Simulation summary

ScPdGa4 in P21/m, Zn substituting for Ga (5-fold site), 1 in 16 | hybrid DFT (HSE06) | energy of substitution: 0.14 eV
AgCu3Zn4 in P4/mmm, neutral Zn vacancy, 32-atom cell, from the pure elements | DFT (LDA) (remark: doubtful: it includes the strain energy of another functional's geometry) | energy of formation: 1.88 eV
tetragonal CsKPdH2 in I4mm, No. 107, (110) surface plane, 12.0-Å-thick slab | TPSS | conduction band minimum below the vacuum level: 1.43 eV
Cs5CuAs2 in R-3m, (10-10) surface, 5.3 Å film | hybrid DFT (HSE06) (remark: doubtful: it includes the strain energy of another functional's geometry) | E_surf: 0.18 J m⁻²